Calculated properties

MACE-MPA-0 (machine-learned potential) predicts that Pb₃SSeTe [P3m1] has a VRH shear modulus G of 21.55 GPa, an isotropic Young's modulus in the Voigt–Reuss–Hill (VRH) scheme of 55.34 GPa, a C11 of 69.89 GPa, a C12 of 25.11 GPa, a C13 of 33.37 GPa and a C33 of 60.72 GPa.
EAM (force field) predicts that AlCo₂Mo [Fm3̄m] has a VRH shear modulus G of 34.34 GPa, an isotropic Young's modulus in the Voigt–Reuss–Hill (VRH) scheme of 95.10 GPa, a C11 of 153.2 GPa, a C12 of 129.4 GPa, a C44 of 67.24 GPa and a ν_H of 0.385.